DFT results

wurtzite ZnO (space group P63mc), C on O's site, charge +1, spin 3/2, about C3v symmetry, nucleus: Zn with 3 O at 1.93 Å and 1 C at 2.17 Å, 2.17 Å from the atom with the most spin by HSE (remark: this charge is never the stable one; the isotropic part lacks core polarization) => isotropic part of the zinc-67 hyperfine coupling -4.09 MHz, Zn-67 anisotropic HFCC A_dip (A∥ = A_iso + 2A_dip) 4.13 MHz
RuAl (CsCl prototype), Σ5 (310)[001] symmetric tilt GB, Mn on Al site, one impurity atom per 0.84 nm² by r²SCAN (remark: not checked against measurements) => energy of the solute at its most stable segregation site minus that on a substitutional site in bulk RuAl -0.17 eV
extra O atom at an interstitial site near the amorphous HfO2/amorphous In3GaZn2O8 interface, 5.8 Å into the amorphous In3GaZn2O8 from interface 2, bonded to 1 O at charge +2, bonded to 1 Ga + 2 In + 1 Zn at charge -2 by HSE (remark: one site in one model; the defect moves or rebonds away from this site; not converged with the cell's size; this method missed its lab check) => effective correlation energy U (negative for negative-U behavior), charge state 0 1.17 eV, effective correlation energy U (negative for negative-U behavior), charge state -1 -0.50 eV
hcp Ti(0001) / L12 Al3Sc(111) junction, bottom-up layer order, 4:1 surface-cell ratio, up to 0.8% applied strain, close-packed rows parallel by r2SCAN + Landauer transport (remark: this method missed its lab check on sharp joins of pure metals; an idealized interface; may not be converged) => RA product 8.50 fΩ m², average probability that an electron coming from the lower Ti is reflected 85.6 %, mean backscattering probability for electrons from the upper Al3Sc 81.8 %, Landauer conductance per unit area 0.09849 ×10¹⁵ S/m²